DFT results

(010)-oriented Hf2Ta3Si4 surface (P21/c), 10.2 Å thick layer
functional: r²SCAN
work function: 3.69 eV

(11-20)-oriented V4N2PAs surface (P-6m2), 4.5 Å thick layer
functional: optB88-vdW
work function: 4.69 eV